Compound & Space group & Case & Theory & Remark & top zone-centre optical mode [cm^-1] & measured \\
\hline
MgZnO2 & R-3m & +2% uniaxial strain along [0001], other dimensions held & r²SCAN & without LO-TO splitting & 623 & - \\
ordered Sn$_{0.5}$Si$_{0.5}$O$_{2}$ & F$\bar{4}$3m & - & AM05 & without LO-TO splitting & 1053 & - \\
CoFeNi$_{2}$ & Pmm2 & - & PET-OMat-S (machine-learned potential) & without LO-TO splitting & 281 & - \\
α-Ta2C & P-3m1 & - & PBEsol & without LO-TO splitting & 666 & - \\
ordered Ca$_{3}$AsCl$_{1.5}$Br$_{1.5}$ & Pmmm & - & PET-OMAD-S (machine-learned potential) & without LO-TO splitting & 234 & - \\
ordered InAs$_{0.25}$Sb$_{0.75}$ & P$\bar{4}$m2 & at 3 GPa & PBE+D3(BJ) & without LO-TO splitting & 214 & - \\
ordered Mg$_{0.5}$Zn$_{0.5}$F$_{2}$ & Cmmm & - & SevenNet-l3i5 (machine-learned potential) & without LO-TO splitting & 489 & - \\
InSc$_{2}$YN$_{4}$ & P1 & - & PET-OMat-S (machine-learned potential) & without LO-TO splitting & 586 & - \\
rock-salt tin telluride & Fm$\bar{3}$m & -1% biaxial strain in the (001) plane & PBEsol & without LO-TO splitting & 49 & unstrained SnTe (rock salt, Fm-3m): zone-centre TO phonon 3.2 meV (4 K) \\
Al$_{2}$GaYN$_{4}$ & Pm & on the lattice of InGaAl2N4 & PBEsol & without LO-TO splitting & 765 & - \\
InAlN2 & R-3m & - & PBEsol & without LO-TO splitting & 607 & - \\
ordered GaTe$_{0.5}$Se$_{0.5}$ & R3m & - & PBE+D3(BJ) & without LO-TO splitting & 287 & - \\
rutile zinc fluoride & P4$_{2}$/mnm & +1.5% shear strain between [001] and [100] & PBE & without LO-TO splitting & 480 & unstrained ZnF2 (rutile, P42/mnm): highest zone-centre phonon 522 cm⁻¹ (single crystal, B2g, Raman) \\
niobium diboride & P6/mmm & on the lattice of ZrB2 & r²SCAN & without LO-TO splitting & 702 & - \\
Ni$_{7}$Hf$_{4}$Ge$_{6}$ & Im$\bar{3}$m & - & PET-OMat-S (machine-learned potential) & without LO-TO splitting & 257 & - \\
ordered Hg$_{0.5}$Zn$_{0.5}$Se$_{0.5}$Te$_{0.5}$ & R3m & - & vdW-DF-cx & without LO-TO splitting & 210 & - \\